First-principles data

When polar orthorhombic (space group No. 29, Pca2_1) Hf0.5Zr0.5O2 containing V on 12.5% of cation sites and compensating cation-site vacancies on 3.12% of cation sites (zero stress, single Zr14Hf13V4O64 SQS, single domain, axis 1 ∥ long axis, axis 3 ∥ P (fluorite reference)) is calculated with r²SCAN (remark: not checked against measurements; the polar phase is strongly distorted), the piezoelectric tensor component e33 is -2.25 C m⁻², the piezoelectric tensor component e31 is -3.16 C m⁻², the piezoelectric tensor component e32 is -1.69 C m⁻², the piezoelectric tensor component e15 is -0.37 C m⁻² and the piezoelectric tensor component e24 is 0.32 C m⁻².

We ran harmonic transition-state theory on r2SCAN+rVV10//rev-vdW-DF2 on the surface reaction CH3CHC(ads) + O(ads) → CH2CHC(ads) + OH(ads) on Co(0001) (remark: the same calculation in rev-vdW-DF2 missed its lab check on barriers) and found that its log10 k_fwd (s⁻¹ per site, unit coverages) at 200 °C is 3.1, its log10 k_fwd (s⁻¹ per site, unit coverages) at 300 °C is 4.8, its log10 k_fwd (s⁻¹ per site, unit coverages) at 400 °C is 6.0 and its 300 °C reverse rate constant per site at unit coverages, log10(k/s⁻¹) is 4.6.

We ran PBEsol + Kubo-Greenwood on the amorphous phase of Rh65B35 (rapidly cooled from the melt, vibrations excluded) (remark: the same calculation in r2SCAN missed its lab check on glasses; not fully relaxed; a learned potential made the glass) and found that its residual resistivity ρ0 is 105 uOhm cm.

We ran LDA on polar orthorhombic (Pca21) Hf0.5Zr0.5O2 with Si on 9.38% of the cation sites (stress-free, one quasi-random Zr15Hf14Si3O64 cell, single domain, axis 1 the long one and 3 along the polarization as counted from fluorite) (remark: not checked against measurements; uncertain, as one strain is very soft) and found that its piezoelectric modulus d31 is -2.8 pm/V, its piezoelectric modulus d32 is -1.6 pm/V, its piezoelectric modulus d15 is -4.2 pm/V and its piezoelectric modulus d24 is 12.4 pm/V.

We ran r²SCAN on an O atom (bonded to 1 In and 2 Ga; 2.07 Å from the defect) at interstitial H (charge -1; as a hydroxyl; nearest metals In at 2.6 Å, In at 2.7 Å, Ga at 2.8 Å, In at 2.8 Å and In at 3.0 Å) in amorphous In-Ga-O with In:Ga = 1:1 (remark: such values missed their lab check; a learned potential made the glass; the structure isn't a minimum in HSE06; metals trap two of the electrons, and in HSE06 such forms are almost never as stable as charge +1; includes a lasting rearrangement of the glass) and found that its C_Q(¹⁷O) is 4.96 MHz and its quadrupolar asymmetry is 0.60.

We ran ωB97M-V//ωB97X-D3(BJ) on cleavage of the SiH(OH)–OH bond in gas-phase SiH(OH)2 (remark: not checked against measurements) and found that its bond dissociation energy at 0 K is 3.80 eV.

We ran ωB97M-V//ωB97X-D3(BJ) on the gas-phase dissociative ionization e⁻ + HfS2 → HfS⁺ + S + 2 e⁻ (remark: not checked against measurements) and found that its reaction threshold energy from thermochemistry at 0 K is 12.17 eV.

We ran rev-vdW-DF2 on splitting of CHCHC* into CHC* and CH* on the (111) face of rhodium with preadsorbed nitrogen at 4.0 × 10¹⁴ cm⁻² (cell cross-section 1.01 nm^2) and found that its C···C distance in the TS, breaking bond is 2.04 Å, its ν_imag of the transition state (magnitude, slab frozen) is 449 1/cm, its transition-state net Bader charge of the adsorbate is -0.52 e and its ΔE_ZPE‡ for the forward reaction is -0.11 eV.

When the reaction SiH3(NSi2H6) → SiH3* + NSi2H6* on bare TiN(100) (1.16 nm² cell, gas at 10 Pa) is calculated with transition-state theory on optB88-vdW//r2SCAN+rVV10 (remark: r2SCAN+rVV10 missed its lab check on sticking probabilities; from a constrained structure, not a true saddle; the product can fall back, so it assumes a further step that takes 1 s; the product isn't quite the equation's; with estimated vibrations), the base-10 logarithm of the per-site net rate in s⁻¹ at 150 °C, assuming no competing reactions is 0.6, the base-10 logarithm of the per-site net rate in s⁻¹ at 250 °C, assuming no competing reactions is -1.0, the base-10 logarithm of the per-site net rate in s⁻¹ at 350 °C, assuming no competing reactions is -3.4 and the base-10 logarithm of the per-site net rate in s⁻¹ at 450 °C, assuming no competing reactions is -5.1.

When perovskite LaAlO3 ((001) film at +2% biaxial strain, space group Imma, pseudocubic axes a ≤ b, single domain at 0 K and fixed strain) is calculated with GGA-PBEsol (remark: not checked against measurements), the out-of-plane dielectric constant between fields of ±1 MV/cm is 24.7, the field-induced polarization perpendicular to the film at 1 MV/cm is 2.10 μC/cm² and the stored energy density U (E = 1 MV/cm, out of plane) is 1.06 J/cm³.

When layered hexagonal (held flat) Al0.83Sc0.17N with Y on 8.33% of the cation sites (stress-free, one quasi-random Al36Sc8Y4N48 cell) is calculated with LDA (remark: not checked against measurements), the relative energy (wurtzite phase = 0) is 107.6 meV per formula unit.

When the reaction MoCl5 → MoCl5* (between the inhibitors) at a full inhibitor layer of acetic acid (bound by AcOH + OH* → C2H3O2* + H2O; 5.7 per nm²), less one molecule per cell, on wurtzite CoO(0001) with 5.7 bridging OH per nm² (a model of cobalt's native oxide) (1.40 nm² cell) is calculated with optB88-vdW//r2SCAN+rVV10 (remark: not checked against measurements; its electronic state is in doubt; this method nearly closes the oxide's gap), the E(adsorbed products) − E(separated reactants) is -2.09 eV.

We ran LAK ΔSCF on r2SCAN geometries on an O atom (neighbours In at 2.00 Å (which has 4 O), In at 2.03 Å (5 O), In at 2.19 Å (5 O); 3.04 Å from the defect) at an O vacancy (charge +2; the missing O was bonded to 1 In and 2 Zn; nearest metals In at 2.4 Å, Zn at 2.4 Å, Zn at 2.7 Å, In at 3.6 Å and In at 3.7 Å) in amorphous In-Zn oxide (In:Zn = 5:1) (remark: not checked against measurements; a learned potential made the glass; without the cell's charged background, about 0.2 eV higher per unit of positive charge) and found that its oxygen 1s core-level binding energy minus its mean value in the film without defects is 0.59 eV.

We ran HSE06-D3(BJ) on r2SCAN+rVV10 geometries on a bilayer of α-In2Se3 (fourfold side down) on α-In2Se3 (fourfold side up) in AcBbA BcCaB stacking (at +2% biaxial strain, sites lettered from the bottom, anions in capitals) (remark: not checked against measurements; a layer's own planes slip at some shifts, so it may keep its form only by symmetry) and found that its electrostatic potential step Δφ across the slab (vacuum above minus below) is 12.8 mV.

When an In atom (with a share of the trapped electrons; neighbours O at 2.21, 2.24 and 2.26 Å; nearest metal Zn at 2.76 Å; 3.15 Å from the defect) at interstitial H (charge -1; as a hydroxyl; nearest metals In at 2.6 Å, Zn at 2.7 Å, In at 2.7 Å, Ga at 3.0 Å and Ga at 3.1 Å) in low-density non-crystalline InGaZnO4 (mass density 4.75 g/cm³) is calculated with r²SCAN (remark: such values missed their lab check, which had only other elements; a learned potential made the glass; metals trap two of the electrons, and in HSE06 such forms are almost never as stable as charge +1), the nuclear quadrupole interaction constant C_Q(¹¹⁵In) is -376 MHz and the quadrupolar asymmetry is 0.79.

We ran GGA-PBEsol on the [0-11] step (for a miscut toward (100)) on the (211) surface of molybdenum (space group Im-3m) (stepped (311) face without reconstruction, monolayer steps, 7.2 Å terrace width, 13-coordinate Mo atom counting bonds up to 3.25 Å) and found that its atomic shift from the bulk-truncated position perpendicular to the vicinal plane (positive toward the vacuum) is 0.05 Å, its average relative bond-length change Δd/d_bulk is -0.5 % and its εd − EF (occupied states only) is -2.85 eV.